compound	symmetry	case	method	density of states within about 0.4 eV of the Fermi energy [states/eV per atom]
HfSi	Fm-3m, #225	-	r2SCAN-L	0.255
MgYSc4	P4/mmm, #123	hafnium-for-yttrium substitution (Hf_Y), 1 of 4 replaced	r²SCAN	1.463